{"compound": "Ni8Cu3", "space_group": "C2/m", "system": "(100) surface, 7.5 Å film", "method": "DFT (r2SCAN)", "magnetic moment per atom [μ_B/atom]": 0.50}
{"compound": "Li2ReBr6", "space_group": "P-31m", "system": "sheet, 2 layers", "method": "r2SCAN+rVV10", "remark": "not the ground state", "magnetic moment per atom [μ_B/atom]": 0.33}
{"compound": "Ir4Co(110)", "space_group": "I4/m, #87", "system": "t_film = 4.2 Å", "method": "DFT (LDA)", "magnetic moment per atom [μ_B/atom]": 0.22}
{"compound": "plutonium oxychloride", "space_group": "P4/nmm, #129", "method": "DFT-PBEsol", "magnetic moment per atom [μ_B/atom]": 1.67}